Simulation summary

DFT (r2SCAN) predicts that Y₆P₃TeS₂ (C2/m) (strained +2.25% in shear between [100] and [010]) has a ⟨d_NN⟩ of 2.770 Å, a minimum distance from P to its nearest neighbors of 2.705 Å and a maximum first-shell bond length around phosphorus of 2.846 Å.
DFT-PBEsol gives BaZrN₂ (P4/nmm) (remark: doubtful: two programs disagree under PBEsol) a volume of 17.8 Å³/atom.
DFT (r2SCAN) gives LaPdNiZn (R3m) a density of states within about 0.2 eV of the Fermi energy of 0.466 states/eV per atom and an average band velocity magnitude at E_F of 4.593 10⁵ m/s.
PBEsol+D3 predicts that Al₃PAs₂ (I-4m2) (ε_biax = -1% in the (001) plane) has a theoretical band-gap energy of 1.22 eV.
DFT-PBEsol gives Ni₂AlSi (Fm-3m) a lowest q = 0 optical phonon frequency ν_opt (minus sign if imaginary) of 152.4 cm^-1.
hybrid DFT (HSE06) gives YGaH6 (R-3m) a lowest q = 0 optical phonon frequency ν_opt (minus sign if imaginary) of -512.9 cm^-1.
DFT-PBEsol predicts that Cd₂SSe (P-4m2) (remark: without LO-TO splitting) has a highest phonon wavenumber at q = 0 (without LO–TO splitting) of 275 cm^-1.
DFT (LDA) predicts that GaSn2 (C2/m) has a lowest q = 0 optical phonon frequency ν_opt (minus sign if imaginary) of 21.90 cm^-1.
DFT-PBEsol predicts that NaCuHgSnSe4 (I-4) (-2.4% biaxial strain in the (110) plane) has a lowest q = 0 optical phonon frequency ν_opt (minus sign if imaginary) of 24.48 cm^-1.
r²SCAN+SOC predicts that Ga₃AlBi₃As (Pm) has a volume of 29.8 Å³/atom.
r²SCAN-L gives Lu₂Se₃ (lutetium sesquiselenide) (R-3c) a theoretical band-gap energy of 2.27 eV.
DFT-PBEsol gives La₂AgGa₃ (Cm) an E_form of -0.61 eV/atom.
hybrid DFT (HSE06) gives MgO (magnesium monoxide) a theoretical direct band gap of 6.541 eV. Measurements on it find a band gap of 7.7 eV (rock salt).
RPA@r²SCAN gives NaKBr₂ (Fm-3m) an E_form of -1.87 eV/atom.
MS-PBEl predicts that Y₂Ga₃Al₃ (Pmmm) has a volume of 19.2 Å³/atom.
hybrid DFT (HSE06) predicts that BaGaAlSe4 (P4/nbm) (+1.5% biaxial strain in the (001) plane) has a theoretical direct band gap of 3.186 eV, a strain-induced change in total energy of 2.208 meV/atom and an avg. in-plane stress (+ = tension) of 0.781 GPa.